HSE06+D3(BJ)//r2SCAN+rVV10 run on 2-atom Nb nanocluster on the CH₃-capped Si(111) surface, one CH₃ per top Si atom, without surface reaction (remark: the same calculation in r2SCAN+rVV10 missed its lab check; rests on an intact structure that is metastable against reacting with the surface) finished: E(heaped or upright) − E(flat-lying) = 0.18 eV